Calculated properties

Task: estimate the DFT (PBE) result for TiHfPb2O6 (space group No. 225) (remark: doubtful: it includes the strain energy of another functional's geometry).
Answer: ΔE_f -2.43 eV per atom

Q: What does DFT (PBE) give for NbWMo (space group P3m1) (at 4 GPa)?
A: The average volume per atom is 16.3 A^3/atom.